With B2GP-PLYP-D3(BJ)//ωB97X-D3(BJ), we obtain for gaseous W(CO)4(OH2) (name: aquatetracarbonyltungsten) (remark: not checked against measurements) an ionisation energy (vertical) of 7.71 eV, an adiabatic ionization potential of 7.59 eV, an electron affinity at the fixed neutral geometry of 0.88 eV, an adiabatic electron affinity E_ea of 1.24 eV and a VDE of the anion of 1.67 eV. Calculations on a Hf atom (bonded to 4 I, and to 3 O of the surface) of intact adsorbed HfI4 on bare α-Al2O3(0001) (coverage 0.73 per nm²) with HSE06 ΔSCF on r2SCAN+rVV10 geometries (remark: not checked against measurements; at best metastable, as a reacted form is lower; less sure for a transition metal in a compound) yield a XPS chemical shift of Hf 4f7/2 vs. Hf bonded to 4 I in HfI4(g) of -0.83 eV.